Computed values

ZrSnO4 (space group Cmmm, orthorhombic)
functional: r2SCAN+rVV10
CBM effective mass: 0.41 mₑ